Ca₂PdGa₇(100) slab (No. 115) by DFT-r2SCAN → surface energy 0.92 J/m2
strontium pyroarsenate (No. 12) by DFT-r2SCAN → shear modulus 27 GPa, Young's modulus 73 GPa
calcite-type aluminum orthoborate by DFT-HSE06 → lattice thermal conductivity along a at 300 K by the Boltzmann equation in HSE06 42.97 W/(m K), lattice thermal conductivity along b at 300 K by the Boltzmann equation in HSE06 42.97 W/(m K), lattice thermal conductivity along c at 300 K by the Boltzmann equation in HSE06 40.64 W/(m K), free path beyond which half of the heat is carried at 300 K by the Boltzmann equation in HSE06 35.5 nm, mean lattice thermal conductivity with one isotope of each element at 300 K by the Boltzmann equation in HSE06 42.77 W/(m K), share of the heat-carrying phonons' scattering that is by four-phonon collisions at 300 K by the Boltzmann equation in HSE06 3.3 %
Y₄Ti₃SnO₁₄ (No. 166) by DFT-r2SCAN → shear modulus 108 GPa, Young's modulus 274 GPa
Zr₈C₃O₂ (No. 12) by phonons alone in r²SCAN, at 300 K → mean free path of electrons at 300 K in r2SCAN, with any correction for spin-orbit coupling 2.8 nm, phonon-limited resistivity at 300 K 90.19 μΩ cm
ZnHfO3 (R-3c) by DFT-r2SCAN → energy of formation -2.86 eV/atom
TiGeO₄ (No. 65) by strained cells' stresses (r²SCAN) → longitudinal modulus, as AMSET was given it 419 GPa
Li₂Ga₂GeS₆ (No. 43) by DFT-r2SCAN → volume 21.8 Å³/atom
GeSi2O6 (C2/c), (11-1) surface by DFT-r2SCAN → surface energy 0.68 J/m2
SrAl₉ZrO₁₅(BO₃) (No. 176) by DFT-r2SCAN → energy of formation -3.32 eV/atom
YAu₈Al₄ (No. 139) by DFT-r2SCAN → bulk modulus 117 GPa
YMoF6 (R-3) by r²SCANh → net moment 0.00 μB/atom
AgZn₂GaSe₄ (No. 121) by DFT-HSE06 → calculated band gap 1.84 eV
LiSnF3 (R3m) by r²SCAN+rVV10 → shear modulus 16 GPa, Young's modulus 41 GPa
Mg2Sn2AsP3 (C2) by DFT-r2SCAN → density 3.67 g/cm³, energy above competing phases 2 meV/atom, cohesive energy 3.28 eV/atom
C40 tantalum disilicide by DFT-r2SCAN → density 9.12 g/cm³, energy above competing phases -97 meV/atom, cohesive energy 6.20 eV/atom, states at Fermi level 0.32 per eV per atom; vs experimental value: density 9.1 g/cm³ (ceramic, 298 K)